With LAK on r2SCAN geometries, we obtain for an O atom (bonded to 2 In and 1 Ga; 3.07 Å from the defect) at interstitial H (charge +1; as a hydroxyl; nearest metals In at 2.5 Å, In at 2.7 Å, In at 2.7 Å, Zn at 2.7 Å and Ga at 2.7 Å) in amorphous phase of InGaZnO₄ (3 K/ps quench) (remark: such values missed their lab check; a learned potential made the glass) a ¹⁷O quadrupole coupling constant (C_Q) of 4.39 MHz.
With HSE06 on r2SCAN geometries, we obtain for an O atom (bonded to 1 In and 3 Zn; 3.82 Å from the defect) at interstitial H (charge +1; as a hydroxyl; nearest metals Zn at 2.2 Å, Zn at 2.4 Å, Zn at 2.5 Å, In at 2.6 Å and In at 2.7 Å) in amorphous In-Zn mixed oxide with a molar In-to-Zn ratio of 1:1 (remark: such values missed their lab check; a learned potential made the glass; includes a lasting rearrangement of the glass) a ¹⁷O quadrupole coupling constant (C_Q) of 3.07 MHz.